Calculated properties

1. orthorhombic Ni₂Pt₂AlSi₇ (space group Fmm2, No. 42): r2SCAN meta-GGA (remark: doubtful) ΔH_mix relative to NiPtAl₄ (P4/mmm) and NiPtSi₄ (P4/mmm) -61.75 meV atom⁻¹
2. orthorhombic Ni₂Pt₂Al₃Si₅ (space group Fmm2, No. 42): DFT (PBEsol) ΔH_mix relative to NiPtAl₄ (P4/mmm) and NiPtSi₄ (P4/mmm) -100.6 meV atom⁻¹